Computed values

Formula  Theory  Remark  log10 k in s⁻¹ for penetration from the landing site, arrival from above, 25 °C  Log10 of the prefactor for crossing the barrier through the sheet in s⁻¹ (from where it lands from above, 25 °C)  log10 k in s⁻¹ for penetration from the landing site, arrival from above, 400 °C  Log10 of the prefactor for crossing the barrier through the sheet in s⁻¹ (from where it lands from above, 400 °C)
Br/1H-MoS2 (one Br atom, free-standing monolayer, one top-side V_S)  transition-state theory on r²SCAN+rVV10  not checked against measurements; bonds of the sheet break open; the atom probably desorbs more easily than it passes; rough, by a factor of ten or more; no tunnelling  -126.3  12.2  -49.1  12.2